When InGa3PAs3 (space group No. 156) is calculated with r2SCAN meta-GGA, the lowest zone-center optical phonon frequency (negative if imaginary) is 43.82 cm^-1.

When La2ScAlO6 (space group No. 187) is calculated with r2SCAN+D3(BJ)-ATM, the lowest zone-center optical phonon frequency (negative if imaginary) is -71.31 cm^-1, the average high-frequency dielectric constant is 3.555 and the directionally averaged long-wavelength refractive index is 1.885.

We ran GGA-PBEsol on YZrGe (space group No. 129) and found that its lowest zone-center optical phonon frequency (negative if imaginary) is 97.71 cm^-1, its phonon-limited basal-plane resistivity at 300 K is 44.00 micro-ohm cm, its phonon resistivity ρ_ph parallel to c at T = 300 K is 102.2 micro-ohm cm, its total EPC strength λ is 0.449 and its mean free path of electrons at 300 K is 3.268 nm.

We ran BEEF-vdW on Pt2AuHg3 (space group No. 123) (at 3 GPa) and found that its lowest zone-center optical phonon frequency (negative if imaginary) is 29.13 cm^-1.